Calculated properties

[r2SCAN+rVV10] isolated slab with 6 metal-atom layers built from bulk P21/c HfO₂ in the (001) orientation, 2×1 cell, bare, doped with 2 Al for Hf and 1 O vacancy per 53 Å² cell, dopants in the middle layers (remark: not checked against measurements): E_sol(Al) w.r.t. α-Al₂O₃ and monoclinic HfO₂ = 1.440 eV per Al, unsigned change in vacuum-level step relative to the undoped film = 0.21 eV
[r2SCAN on r2SCAN+rVV10 geometries] isolated slab with 6 metal-atom layers built from bulk P21/c ZrO₂ in the (1̄11) orientation, bare, defects per 44 Å²: 2 Al on Zr and 1 V_O, dopant position: middle layers (remark: not checked against measurements; the doped film is only metastable): E_sol(Al) w.r.t. α-Al₂O₃ and monoclinic ZrO₂ = 1.484 eV per Al, unsigned change in vacuum-level step relative to the undoped film = 0.05 eV